Computed values

Formula & System & Functional & Remark & Result \\
\hline
Si_Ti at the coincidence-site interface between C54 TiSi$_{2}$(001) and TiN(111) terminated by N & area per antisite 1.38 nm², commensurate at 7:19 surface cells, twist angle of 4.2°, in-plane strains of -3.1% and -3.6% in TiN, lattice axes labelled a < b < c & DFT-r2SCAN & this method missed its lab check; an idealized interface, with no sites tried inside the TiN; may depend strongly on the coverage; the fracture surfaces are metastable; the host has moments that may be an artifact; the conductor would break within itself first & Rice–Wang change in the work of separation per antisite atom on the TiN fracture surface (negative if embrittling) -3.59 eV; change in W$_{sep}$ per unit area, antisite on the TiN side after fracture -0.42 J/m² \\
Al on the Ru site at the coincidence interface between RuAl(110) and O-terminated α-quartz SiO$_{2}$(0001) & antisite areal density 1/1.26 nm⁻², 10:6 coincidence-site supercell, twisted by 0°, with 1.1% and -1% strain on SiO$_{2}$ & RPBE & the same calculation in r2SCAN missed its lab check; an idealized interface, with no sites tried inside the SiO2; the partner has distorted; the host has moments that may be an artifact; the interface was relaxed in a higher electronic state; the conductor would break within itself first; the fracture surfaces are metastable; the bare oxygen-rich face may have a lower form & Rice–Wang change in the work of separation per antisite atom on the RuAl fracture surface (negative if embrittling) 0.40 eV \\